Compound	System	Functional	Remark	O 1s BE shift (initial state only) vs. mean O BE of the defect-free film [eV]	Initial-state O 1s core-level binding energy shift relative to the same atom in the defect-free structure [eV]
amorphous InGaZnO4 (cooled at 270 K/ps)	O atom (bonded to 2 In and 2 Zn; 3.75 Å from the defect) at an O vacancy (charge +2; the missing O was bonded to 2 In and 2 Zn; nearest metals Zn at 1.6 Å, Zn at 1.9 Å, In at 2.5 Å, In at 2.6 Å and Ga at 3.0 Å)	DFT (r2SCAN)	not checked against measurements; a learned potential made the glass; includes a lasting rearrangement of the glass; without the cell's charged background, about 0.2 eV higher per unit of positive charge; with the core hole its sign may differ	-0.18	-0.16